{"compound": "Cd₃ZnSTe₂Se", "space_group": "#6", "method": "WC", "remark": "doubtful: it includes the strain energy of another functional's geometry", "energy of mixing from Cd3ZnSTe3 and Cd3ZnSSe3 in the Amm2 structure [meV/atom]": 17.06}